Computed values

* lanthanum sesquisulfide in #11: TPSSh computed energy band gap 1.48 eV [expt.: La2S3 (phase not stated): band gap 2.8 eV]
* AsCu₃S₄ in #215: DFT-r2SCAN computed energy band gap 0.00 eV [expt.: AsCu3S4 (phase not stated): band gap 1.24 eV (298 K)]
* PdPtSi in P4/nmm, 1 + 1 superlattice: DFT-HSE06 computed energy band gap 0.00 eV
* Sr2AgHgBi2 in P3m1, 2 + 2 superlattice: DFT-HSE06 computed energy band gap 0.00 eV